Q: What does PBEsol+DMFT give for the orthorhombic Mn1 N3 Zn2(100) surface in Cmc2₁, #36 (film 14.1 angstroms in thickness) (remark: not the ground state)?
A: The highest long-lived on-site d-electron moment in the paramagnetic (PM) phase is 1.785 μ_B and the max. instantaneous d moment is 2.368 μ_B.

Q: What does PBEsol+DMFT give for Cl on the S site (site 4 of 4) in hexagonal S8 Ta1 V2 W1 in P6̄m2, #187 (1/24 substitution)?
A: The highest long-lived on-site d-electron moment in the paramagnetic (PM) phase is 0.595 μ_B and the max. instantaneous d moment is 1.862 μ_B.

Task: estimate the PBEsol+DMFT result for CaRhBi in Pnma.
Answer: highest long-lived on-site d-electron moment in the paramagnetic (PM) phase 0.047 μ_B, max. instantaneous d moment 1.069 μ_B and quasiparticle mass renormalization 1.081

Q: What does PBEsol+DMFT give for TiTa2Si5Ge in C2?
A: The highest long-lived on-site d-electron moment in the paramagnetic (PM) phase is 0.072 μ_B, the max. instantaneous d moment is 1.628 μ_B and the quasiparticle mass renormalization is 1.036.

Task: estimate the PBEsol+DMFT result for Pb on the Sb site in hexagonal Fe1 Sb3 Zr5 in P6₃/mcm, #193 (1/12 substitution) (remark: doubtful: the cell may not be fully relaxed).
Answer: highest long-lived on-site d-electron moment in the paramagnetic (PM) phase 0.998 μ_B

Task: estimate the PBEsol+DMFT result for tetragonal Nb1 Ni2 in I4/mmm, #139.
Answer: highest long-lived on-site d-electron moment in the paramagnetic (PM) phase 0.101 μ_B, max. instantaneous d moment 1.745 μ_B and quasiparticle mass renormalization 1.247

Q: What does PBEsol+DMFT give for tetragonal Ge1 Pd1 Pt1 in P4/nmm, #129?
A: The highest long-lived on-site d-electron moment in the paramagnetic (PM) phase is 0.010 μ_B, the max. instantaneous d moment is 0.712 μ_B and the quasiparticle mass renormalization is 1.016.

Task: estimate the PBEsol+DMFT result for a neutral vacancy on the O sublattice (site 4 of 4) in triclinic Ag3 Mn1 O8 P2 in P1̄, #2 (simulation box of 42 atoms).
Answer: highest long-lived on-site d-electron moment in the paramagnetic (PM) phase 3.933 μ_B and max. instantaneous d moment 4.000 μ_B